Computed values

Calculations on antipolar orthorhombic (Pbca) ZrO2 with Gd on 6.25% of the cation sites, Si on 3.12% of the cation sites and compensating vacancies on 1.56% of the O sites (stress-free, one quasi-random Zr29Gd2SiO63 cell) with r2SCAN+rVV10 yield an average Bader charge per Gd atom of 2.21 e, an average Bader charge per Zr atom of 2.68 e, an average Bader charge per Si atom of 3.30 e and an average Bader charge per O atom of -1.36 e.